DFT results

formula  system  functional  remark  BE(Cl 2p3/2) relative to the Fermi edge with single-line experimental calibration [eV]
pristine Al(111)  Cl atom (bonded to Al of the surface) of the adsorbed product of the step BCl3 → BCl2* + Cl*, coverage 0.91 × 10¹⁴ cm⁻²  PBEsol ΔSCF on r²SCAN+rVV10 geometries  its lab check passed, but had no case like this; the product may have lower forms  198.16